Relaxed structures from a DFT study of S on P's site next to interstitial H in InP (F-43m)

They can include metastable forms and reference structures, such as a clean host or a free molecule. Learned potentials proposed many of the starting structures, and made any amorphous part.

A periodic cell (HIn128P127S), relaxed in DD-r2SCAN (10.3% exact exchange):
257
Lattice="-11.784 11.784 11.784 11.784 -11.784 11.784 11.784 11.784 -11.784" pbc="T T T"
In 11.793 8.837 -8.831
P 7.366 7.364 -7.365
P 13.262 7.363 -7.358
P 10.305 10.311 -7.371
P 7.361 13.258 -7.363
In 5.89 5.891 -5.892
In 11.781 5.893 -5.892
In 8.838 8.839 -5.892
In 5.893 11.784 -5.886
In 11.78 11.784 -5.896
In 5.89 17.675 -5.892
P 7.365 4.42 -4.419
P 13.255 4.421 -4.416
P 4.421 7.365 -4.418
P 10.309 7.365 -4.419
P 7.364 10.308 -4.418
P 13.251 10.309 -4.422
P 4.42 13.256 -4.416
P 10.304 13.251 -4.421
In 5.89 2.948 -2.946
In 11.783 2.947 -2.947
In 17.674 2.957 -2.945
In 2.948 5.894 -2.944
In 8.838 5.891 -2.945
In 14.729 5.898 -2.947
In 5.893 8.836 -2.942
In 11.781 8.839 -2.946
In 2.947 11.782 -2.943
In 8.835 11.781 -2.944
In 5.892 14.732 -2.945
P 1.475 1.475 -1.472
P 13.255 1.474 -1.458
P 19.134 1.47 -1.472
P 4.418 4.419 -1.472
P 10.313 4.416 -1.472
P 16.201 4.425 -1.472
P 7.366 7.363 -1.471
P 13.258 7.367 -1.475
P 4.42 10.309 -1.471
P 10.31 10.311 -1.472
P 1.475 13.254 -1.473
P 7.367 13.262 -1.474
P 4.418 16.203 -1.473
P 1.478 19.147 -1.464
In 0.005 -0.001 0
In 11.768 0.003 0.004
In 17.673 0.018 0.019
In 2.946 2.946 0.002
In 8.833 2.945 -0.002
In 20.615 2.945 0.007
In 14.726 2.961 0.004
In 5.891 5.891 0.002
In 11.784 5.896 -0.002
In 2.94 8.836 -0.003
In 8.838 8.838 0.002
In -0.001 11.786 -0.001
In 5.893 11.789 -0.003
In 2.943 14.73 -0.001
P 1.475 -1.473 1.476
P 13.255 -1.458 1.474
P 19.134 -1.472 1.471
P 4.419 1.47 1.47
P 10.307 1.477 1.477
P 16.188 1.474 1.474
P 22.093 1.471 1.471
P 1.472 4.419 1.474
P 7.363 4.413 1.469
P 13.253 4.423 1.477
P 4.409 7.363 1.467
P 10.316 7.366 1.469
P 1.47 10.311 1.47
P 7.366 10.32 1.467
P -1.474 13.257 1.474
P 4.418 13.259 1.47
P 1.472 16.203 1.474
P -1.459 19.147 1.485
In 5.89 -2.946 2.948
In 11.783 -2.947 2.947
In 2.946 0.002 2.947
In 8.833 -0.003 2.945
In 20.615 0.007 2.945
In 0 2.945 2.945
In 5.885 2.946 2.946
In 17.677 2.947 2.947
In -2.947 5.893 2.948
In 8.837 5.892 2.934
In 14.732 5.896 2.945
In -0.007 8.837 2.936
In 5.893 8.836 2.925
In 11.783 8.844 2.946
In -2.942 11.784 2.949
In 2.946 11.783 2.941
In 0 14.729 2.945
In 5.893 14.737 2.936
In -2.945 17.675 2.944
In 2.945 17.671 2.949
In 17.674 -2.945 2.957
In 14.726 0.003 2.961
In 11.776 2.953 2.953
In 2.954 5.882 2.952
In 8.847 11.775 2.952
P 7.365 -4.419 4.42
P 13.255 -4.416 4.421
P 4.418 -1.473 4.419
P 10.313 -1.472 4.417
P 16.201 -1.472 4.425
P 1.472 1.473 4.419
P 7.363 1.469 4.413
P 13.253 1.477 4.423
P -1.474 4.418 4.418
P 4.433 4.422 4.422
P 10.306 4.423 4.424
P 16.202 4.416 4.417
P -4.42 7.365 4.42
P 1.46 7.363 4.405
P 7.362 7.368 4.381
P 13.26 7.366 4.413
P -1.467 10.311 4.424
P 4.419 10.31 4.41
P 10.307 10.296 4.422
P -4.418 13.251 4.426
P 1.474 13.255 4.42
P 7.366 13.269 4.404
P -1.473 16.202 4.42
P 4.418 16.196 4.424
In 5.89 -5.892 5.892
In 11.781 -5.892 5.893
In 2.948 -2.944 5.894
In 8.838 -2.945 5.891
In 14.729 -2.948 5.898
In 5.891 0.002 5.891
In 11.784 -0.003 5.896
In -2.947 2.948 5.893
In 8.837 2.934 5.892
In 14.732 2.945 5.896
In 2.954 2.952 5.882
In 0.002 5.891 5.891
In 5.92 5.917 5.917
In 11.795 5.892 5.892
In -2.946 8.839 5.892
In 8.812 8.809 5.917
In 14.727 8.838 5.891
In 2.921 8.85 5.868
In -5.895 11.782 5.894
In 0.001 11.791 5.898
In 5.879 11.809 5.868
In 11.777 11.775 5.882
In -2.947 14.732 5.892
In 2.938 14.729 5.898
P 4.312 7.33 7.33
P 7.399 10.417 7.33
P 7.366 -7.365 7.364
P 13.262 -7.359 7.363
P 4.421 -4.418 7.365
P 10.309 -4.419 7.365
P 7.366 -1.471 7.363
P 13.257 -1.475 7.368
P 4.409 1.467 7.363
P 10.316 1.469 7.366
P -4.42 4.42 7.365
P 1.46 4.404 7.363
P 7.362 4.381 7.368
P 13.26 4.413 7.366
P -1.473 7.364 7.364
H 7.376 7.353 7.353
P 10.349 7.368 7.368
P 16.2 7.363 7.363
P -4.421 10.308 7.365
P 1.475 10.312 7.379
P -7.364 13.262 7.362
P -1.476 13.258 7.368
P 4.417 13.254 7.379
In 6.303 8.427 8.427
In 11.793 -8.831 8.837
In 8.838 -5.892 8.839
In 5.893 -2.943 8.836
In 11.781 -2.947 8.839
In 2.941 -0.003 8.836
In 8.838 0.002 8.838
In -0.007 2.936 8.837
In 5.893 2.925 8.837
In 11.783 2.946 8.844
In -2.946 5.891 8.839
In 8.812 5.917 8.81
In 14.727 5.891 8.838
In -5.896 8.836 8.836
In -0.012 8.839 8.839
In 11.804 8.836 8.837
In -8.836 11.789 8.836
In -2.952 11.784 8.837
In 2.927 11.802 8.84
In 2.921 5.868 8.851
In 8.862 11.808 8.851
P 10.305 -7.372 10.311
P 7.364 -4.418 10.308
P 13.251 -4.422 10.31
P 4.42 -1.472 10.31
P 10.31 -1.473 10.311
P 1.47 1.47 10.312
P 7.367 1.467 10.32
P -1.467 4.424 10.311
P 4.419 4.41 10.311
P 10.307 4.422 10.296
P -4.421 7.365 10.308
P 1.475 7.379 10.312
P -7.367 10.309 10.31
P -1.479 10.312 10.312
S 4.42 10.309 10.309
P 10.319 10.31 10.311
P -4.422 13.256 10.309
P 7.399 7.33 10.417
In 5.893 -5.886 11.784
In 11.78 -5.897 11.785
In 2.948 -2.944 11.782
In 8.835 -2.944 11.782
In -0.001 -0.001 11.786
In 5.893 -0.003 11.789
In -2.942 2.949 11.785
In 2.946 2.941 11.784
In 8.847 2.952 11.776
In -5.895 5.894 11.782
In 0.001 5.898 11.791
In 5.879 5.868 11.809
In 11.777 5.882 11.776
In -8.836 8.836 11.789
In -2.952 8.836 11.784
In 2.927 8.84 11.803
In 8.862 8.85 11.809
In -5.895 11.782 11.782
P 7.361 -7.363 13.258
P 4.42 -4.417 13.256
P 10.304 -4.421 13.252
P 1.475 -1.474 13.254
P 7.367 -1.474 13.262
P -1.474 1.474 13.258
P 4.418 1.47 13.26
P -4.418 4.425 13.252
P 1.474 4.42 13.255
P 7.366 4.404 13.269
P -7.364 7.362 13.262
P -1.476 7.368 13.258
P 4.417 7.379 13.254
P -4.422 10.309 13.256
In 5.892 -2.945 14.732
In 2.943 -0.001 14.731
In 0 2.945 14.729
In 5.893 2.936 14.737
In -2.947 5.892 14.732
In 2.938 5.898 14.729
P 4.418 -1.473 16.203
P 1.472 1.474 16.203
P -1.473 4.42 16.202
P 4.418 4.424 16.197
In -2.945 2.944 17.675
In 2.945 2.949 17.672
P 1.478 -1.464 19.147
P -1.459 1.485 19.147

A periodic cell (HIn128P127S, charge +2), relaxed in r2SCAN:
257
Lattice="-11.8135 11.8135 11.8135 11.8135 -11.8135 11.8135 11.8135 11.8135 -11.8135" pbc="T T T"
In 11.827 8.864 -8.855
In 8.865 11.82 -8.855
P 13.293 7.382 -7.383
P 10.34 10.339 -7.388
In 5.945 5.948 -5.869
In 11.822 5.908 -5.904
In 17.714 5.904 -5.903
In 8.88 8.875 -5.894
In 5.918 11.827 -5.897
P 7.386 4.428 -4.424
P 13.292 4.429 -4.428
P 4.432 7.385 -4.41
P 10.337 7.379 -4.43
P 7.382 10.336 -4.429
P 13.285 10.328 -4.44
P 4.428 13.291 -4.43
P 10.332 13.289 -4.434
P 7.382 16.242 -4.433
In 11.814 2.956 -2.954
In 17.716 2.956 -2.953
In 14.766 5.908 -2.954
In 11.814 8.859 -2.952
In 8.861 11.817 -2.95
In 5.908 14.769 -2.953
In 2.956 17.72 -2.954
In 5.904 2.955 -2.944
In 2.949 5.906 -2.93
In 8.865 5.909 -2.944
In 5.918 8.87 -2.932
In 2.957 11.842 -2.922
P 1.479 1.475 -1.474
P 7.383 1.477 -1.477
P 13.294 1.478 -1.475
P 19.198 1.48 -1.478
P 4.43 4.43 -1.471
P 10.339 4.429 -1.475
P 16.243 4.432 -1.477
P 1.474 7.386 -1.469
P 7.385 7.381 -1.471
P 13.288 7.382 -1.479
P 4.43 10.342 -1.47
P 10.332 10.332 -1.479
P 1.471 13.307 -1.461
P 7.383 13.291 -1.477
P 4.43 16.243 -1.478
P 1.481 19.199 -1.478
In 0.004 -0.001 0.004
In 5.9 0.004 -0.003
In 11.804 0.013 -0.012
In 17.717 0.027 0.003
In 2.95 2.953 0.005
In 8.859 2.956 -0.002
In 14.762 2.966 -0.002
In -0.004 5.904 0.006
In 5.907 5.908 0.006
In 11.813 5.909 0
In 17.712 5.907 0.007
In 2.955 8.864 0.006
In 8.861 8.859 0.005
In 14.765 8.853 -0.001
In 0.002 11.815 0.004
In 5.909 11.817 0.006
In 11.805 11.798 0.003
In 2.958 14.775 0.009
In 8.851 14.768 0.002
In 0.015 17.719 -0.004
In 5.9 17.721 -0.001
P 1.48 -1.476 1.476
P 7.377 -1.471 1.477
P 13.293 -1.47 1.492
P 4.428 1.478 1.476
P 10.336 1.477 1.479
P 16.242 1.49 1.478
P 22.147 1.474 1.474
P 1.473 4.429 1.477
P 7.384 4.429 1.476
P 13.288 4.434 1.478
P -1.478 7.383 1.478
P 4.43 7.384 1.477
P 10.337 7.383 1.477
P 16.239 7.384 1.481
P 1.476 10.339 1.478
P 7.385 10.339 1.477
P 13.287 10.33 1.475
P -1.475 13.291 1.483
P 4.43 13.292 1.478
P 1.479 16.248 1.482
P 7.377 16.243 1.477
P -1.461 19.199 1.475
In 11.709 -2.869 2.917
In 8.829 0.029 2.949
In 5.898 2.962 2.949
In 2.95 5.908 2.95
In 0.003 8.857 2.95
In -2.934 11.791 2.949
In -2.915 17.716 2.946
In 5.9 -2.95 2.951
In 17.802 -2.883 3.033
In 2.955 0.001 2.953
In 14.765 0.035 2.955
In -0.002 2.952 2.954
In 11.809 2.962 2.951
In 17.722 2.966 2.958
In -2.953 5.908 2.954
In 8.86 5.907 2.95
In 14.764 5.908 2.956
In 5.907 8.861 2.951
In 11.811 8.854 2.956
In 2.954 11.815 2.951
In 8.858 11.812 2.955
In 0.009 14.765 2.954
In 5.901 14.766 2.956
In 2.957 17.721 2.956
P 7.375 -4.427 4.432
P 4.429 -1.475 4.431
P 16.227 -1.47 4.427
P 1.475 1.476 4.427
P 7.367 1.494 4.435
P 13.285 1.486 4.434
P 19.195 1.478 4.426
P -1.479 4.429 4.428
P 4.424 4.434 4.427
P 10.335 4.432 4.431
P 16.242 4.434 4.432
P -4.429 7.382 4.432
P 1.475 7.382 4.427
P 7.385 7.385 4.425
P 13.289 7.383 4.431
P -1.467 10.328 4.435
P 4.43 10.338 4.426
P 10.336 10.337 4.427
P 1.48 13.289 4.431
P 7.38 13.289 4.428
P -1.469 16.24 4.434
P 4.429 16.242 4.433
P -4.406 19.186 4.426
P 10.293 -1.434 4.45
P -4.399 13.257 4.451
P 13.081 -4.214 4.638
In 2.957 -2.957 5.904
In 8.836 -2.95 5.914
In 0.003 0.004 5.906
In 5.903 0.002 5.905
In 11.805 0.024 5.915
In -2.953 2.956 5.906
In 2.952 2.952 5.897
In 8.858 2.958 5.904
In 14.769 2.962 5.911
In -5.907 5.909 5.907
In -0.003 5.908 5.898
In 5.91 5.906 5.892
In 11.815 5.905 5.904
In -2.955 8.859 5.906
In 2.948 8.864 5.893
In 8.859 8.858 5.901
In 14.764 8.854 5.909
In -5.91 11.798 5.915
In 0.001 11.818 5.903
In 5.903 11.813 5.902
In 11.804 11.8 5.916
In -2.942 14.77 5.914
In 2.953 14.766 5.909
In 8.846 14.756 5.913
In 11.731 -5.962 5.989
In 14.803 -2.869 6.011
P 7.382 -7.383 7.385
P 13.295 -7.388 7.394
P 4.429 -4.43 7.384
P 10.307 -4.415 7.413
P 7.373 -1.47 7.391
P 13.27 -1.434 7.427
P 4.423 1.478 7.382
P 10.329 1.488 7.391
P 1.472 4.427 7.375
P 7.381 4.436 7.382
P 13.289 4.432 7.385
P -7.384 7.383 7.383
P -1.477 7.379 7.383
P 4.431 7.385 7.367
P 10.342 7.39 7.378
P -4.428 10.332 7.388
P 1.48 10.339 7.38
P 7.386 10.341 7.379
P -7.379 13.293 7.383
P -1.473 13.289 7.387
P 4.432 13.287 7.386
In 2.957 -0.022 8.841
In 5.917 2.941 8.843
In -0.008 2.956 8.848
In 2.96 5.902 8.822
In 8.879 5.9 8.841
In -0.013 8.875 8.84
In 5.903 8.862 8.83
In 11.806 -8.871 8.874
In 8.837 -5.91 8.883
In 5.902 -2.957 8.862
In 11.806 -2.95 8.884
In 8.86 0 8.86
In 11.816 2.958 8.862
In -2.963 5.909 8.855
In -5.912 8.859 8.859
In 11.819 8.858 8.861
In -8.862 11.812 8.862
In -2.957 11.817 8.859
In 2.948 11.82 8.855
In 8.858 11.813 8.862
P 10.335 -7.383 10.338
P 7.371 -4.427 10.348
P 4.425 -1.481 10.337
P 10.329 -1.47 10.347
P 1.455 1.444 10.305
P 7.381 1.478 10.339
P -1.483 4.428 10.333
P 4.415 4.424 10.328
P 10.338 4.436 10.339
P -4.436 7.381 10.334
P 1.48 7.372 10.312
P 7.405 7.412 10.315
P -7.384 10.339 10.335
P -1.478 10.336 10.338
P 4.449 10.337 10.339
P 10.341 10.341 10.334
In 6.022 5.828 11.698
In 2.873 8.93 11.731
In 8.859 -8.857 11.817
In 8.858 -2.957 11.817
In 5.915 -0.018 11.805
In 2.96 2.872 11.751
In 8.876 2.941 11.803
In -0.038 5.948 11.775
In -8.858 8.861 11.813
In -2.975 8.87 11.802
In 8.89 8.862 11.817
P 1.432 4.378 13.205
P 7.383 -7.381 13.29
P 7.383 -1.481 13.294
P -1.477 1.479 13.285
P 4.432 1.463 13.288
P 7.392 4.424 13.304
P -7.384 7.384 13.29
P -1.497 7.385 13.288
S 4.469 7.375 13.251
P 7.381 10.337 13.271
In 3.276 5.467 14.444
In 5.908 -2.961 14.769
In 2.956 -0.026 14.764
In -0.015 2.921 14.797
In 5.969 2.872 14.76
In -2.977 5.906 14.771
H 2.118 6.83 15.601
P 4.432 -1.484 16.246
P 1.48 1.457 16.24
P -1.488 4.425 16.238
P 4.515 4.378 16.288
In 2.923 2.921 17.735
P 1.479 -1.477 19.198
P -1.478 1.477 19.198

A periodic cell (HIn128P127S), relaxed in r2SCAN:
257
Lattice="-11.8135 11.8135 11.8135 11.8135 -11.8135 11.8135 11.8135 11.8135 -11.8135" pbc="T T T"
In 11.823 8.859 -8.853
P 7.384 7.382 -7.383
P 13.295 7.381 -7.377
P 10.331 10.337 -7.39
P 7.38 13.292 -7.381
In 5.905 5.906 -5.907
In 11.811 5.907 -5.907
In 8.86 8.861 -5.907
In 5.908 11.814 -5.901
In 11.81 11.814 -5.911
In 5.905 17.719 -5.907
P 7.383 4.431 -4.43
P 13.288 4.432 -4.427
P 4.432 7.383 -4.429
P 10.335 7.383 -4.43
P 7.383 10.334 -4.429
P 13.284 10.335 -4.433
P 4.432 13.289 -4.427
P 10.329 13.285 -4.432
In 5.905 2.956 -2.954
In 11.812 2.954 -2.955
In 17.719 2.964 -2.952
In 2.955 5.909 -2.951
In 8.86 5.906 -2.952
In 14.766 5.913 -2.955
In 11.81 8.861 -2.954
In 2.955 11.811 -2.951
In 8.857 11.811 -2.951
In 5.907 14.769 -2.952
In 5.908 8.858 -2.95
P 1.479 1.479 -1.476
P 13.289 1.477 -1.462
P 19.182 1.474 -1.475
P 4.429 4.43 -1.476
P 10.339 4.427 -1.476
P 16.242 4.436 -1.475
P 7.385 7.381 -1.474
P 13.291 7.386 -1.479
P 4.431 10.335 -1.475
P 10.336 10.337 -1.476
P 1.479 13.287 -1.477
P 7.386 13.295 -1.478
P 4.429 16.244 -1.476
P 1.482 19.194 -1.468
In 0.004 -0.001 -0.001
In 11.798 0.003 0.004
In 17.718 0.018 0.018
In 2.954 2.954 0.002
In 8.855 2.952 -0.002
In 14.763 2.969 0.004
In 20.667 2.952 0.007
In 5.906 5.906 0.002
In 11.814 5.911 -0.002
In 2.948 8.858 -0.003
In 8.86 8.86 0.002
In -0.001 11.816 -0.001
In 5.908 11.818 -0.003
In 2.95 14.767 -0.001
P 1.479 -1.476 1.479
P 13.289 -1.462 1.477
P 19.182 -1.476 1.475
P 4.43 1.474 1.474
P 10.332 1.48 1.481
P 16.228 1.477 1.477
P 22.149 1.475 1.475
P 1.476 4.43 1.478
P 7.382 4.424 1.473
P 13.286 4.434 1.481
P 4.42 7.381 1.471
P 10.342 7.384 1.473
P 1.474 10.337 1.474
P 7.385 10.346 1.471
P -1.477 13.291 1.477
P 4.429 13.292 1.474
P 1.475 16.244 1.477
P -1.462 19.195 1.489
P 4.431 19.194 1.482
In 8.859 5.907 2.941
In -0.007 8.859 2.944
In 5.907 8.859 2.932
In 2.953 11.813 2.948
In 5.907 14.774 2.944
In 5.905 -2.954 2.956
In 11.812 -2.955 2.954
In 17.719 -2.953 2.965
In 2.954 0.002 2.954
In 8.855 -0.003 2.952
In 14.763 0.003 2.969
In 20.667 0.007 2.952
In 0 2.953 2.953
In 5.9 2.954 2.954
In 11.806 2.96 2.96
In 17.721 2.954 2.954
In -2.954 5.907 2.956
In 2.962 5.896 2.96
In 14.769 5.911 2.952
In 11.812 8.866 2.954
In -2.949 11.814 2.957
In 8.87 11.804 2.96
In 0 14.766 2.952
In -2.953 17.719 2.951
In 2.952 17.715 2.956
P 7.383 -4.43 4.432
P 13.288 -4.427 4.433
P 4.429 -1.476 4.43
P 10.339 -1.476 4.427
P 16.242 -1.476 4.436
P 1.476 1.477 4.43
P 7.382 1.472 4.424
P 13.286 1.48 4.434
P -1.478 4.429 4.429
P 4.445 4.434 4.435
P 10.332 4.434 4.435
P 16.242 4.427 4.427
P -4.431 7.383 4.432
P 1.464 7.381 4.415
P 7.38 7.386 4.391
P 13.294 7.384 4.424
P -1.471 10.337 4.435
P 4.43 10.336 4.422
P 10.332 10.321 4.435
P -4.429 13.285 4.437
P 1.478 13.288 4.431
P 7.385 13.302 4.415
P -1.477 16.243 4.431
P 4.429 16.237 4.435
In 5.905 -5.907 5.906
In 11.811 -5.907 5.908
In 2.955 -2.951 5.909
In 8.86 -2.952 5.906
In 14.766 -2.955 5.913
In 5.906 0.002 5.906
In 11.814 -0.003 5.911
In 8.86 2.941 5.907
In -2.954 2.955 5.908
In 2.962 2.96 5.897
In 14.769 2.952 5.911
In 0.002 5.905 5.906
In 5.936 5.934 5.934
In 11.825 5.907 5.907
In 8.832 8.83 5.934
In -2.954 8.861 5.906
In 2.927 8.872 5.882
In 14.764 8.86 5.906
In -5.909 11.811 5.909
In 0.001 11.821 5.913
In 5.894 11.839 5.882
In 11.806 11.804 5.897
In -2.955 14.769 5.907
In 2.945 14.765 5.913
P 4.322 7.349 7.349
P 7.417 10.444 7.349
P 7.384 -7.384 7.382
P 13.295 -7.377 7.381
P 4.432 -4.429 7.384
P 10.335 -4.43 7.383
P 7.385 -1.475 7.382
P 13.291 -1.479 7.386
P 4.42 1.47 7.381
P 10.342 1.472 7.385
P -4.431 4.431 7.383
P 1.464 4.415 7.381
P 7.38 4.391 7.386
P 13.294 4.424 7.385
P -1.477 7.382 7.382
H 7.392 7.374 7.374
P 10.375 7.386 7.386
P 16.241 7.381 7.382
P -4.432 10.334 7.384
P 1.478 10.338 7.398
P -7.383 13.295 7.381
P -1.48 13.292 7.387
P 4.428 13.288 7.398
In 6.314 8.452 8.452
In 8.832 5.934 8.83
In 11.823 -8.853 8.859
In 8.86 -5.907 8.861
In 11.81 -2.954 8.861
In 5.908 -2.95 8.858
In 2.948 -0.003 8.858
In 8.86 0.002 8.86
In -0.007 2.943 8.859
In 5.908 2.932 8.859
In 11.812 2.954 8.867
In -2.954 5.906 8.861
In 2.927 5.882 8.873
In 14.764 5.906 8.86
In -5.911 8.858 8.858
In -0.012 8.861 8.861
In 11.834 8.859 8.859
In -8.858 11.818 8.858
In -2.96 11.814 8.859
In 2.935 11.831 8.862
In 8.884 11.839 8.873
P 10.331 -7.39 10.337
P 7.383 -4.429 10.334
P 13.284 -4.433 10.336
P 4.431 -1.475 10.335
P 10.336 -1.476 10.337
P 1.474 1.474 10.337
P 7.385 1.47 10.346
P -1.471 4.435 10.337
P 4.43 4.421 10.336
P 10.332 4.434 10.321
P -4.432 7.383 10.334
P 1.478 7.397 10.338
P -7.386 10.335 10.335
P -1.483 10.338 10.338
S 4.436 10.33 10.33
P 10.345 10.336 10.336
P -4.433 13.289 10.335
P 7.417 7.349 10.444
In 5.908 -5.901 11.814
In 11.81 -5.912 11.814
In 2.955 -2.951 11.811
In 8.857 -2.951 11.811
In -0.001 -0.001 11.816
In 5.908 -0.003 11.819
In 2.953 2.948 11.813
In -2.949 2.956 11.814
In 8.87 2.96 11.805
In -5.909 5.909 11.811
In 0.001 5.913 11.821
In 5.894 5.882 11.839
In 11.806 5.896 11.805
In -8.858 8.858 11.819
In -2.96 8.858 11.814
In 2.935 8.862 11.831
In 8.884 8.872 11.839
In -5.91 11.811 11.811
P 7.38 -7.381 13.292
P 4.432 -4.427 13.289
P 10.329 -4.432 13.285
P 1.479 -1.477 13.288
P 7.386 -1.478 13.295
P -1.477 1.477 13.291
P 4.429 1.474 13.293
P -4.429 4.437 13.285
P 1.478 4.43 13.289
P 7.385 4.415 13.302
P -1.48 7.386 13.292
P 4.428 7.397 13.288
P -4.433 10.335 13.289
In 5.907 -2.952 14.769
In 2.95 -0.001 14.767
In 5.907 2.943 14.774
In 0 2.952 14.766
In -2.955 5.907 14.769
In 2.945 5.912 14.766
P 4.429 -1.477 16.244
P 1.475 1.477 16.244
P -1.477 4.43 16.243
P 4.429 4.435 16.237
In -2.953 2.951 17.719
In 2.952 2.956 17.716
P 1.482 -1.468 19.195
P -1.462 1.489 19.195
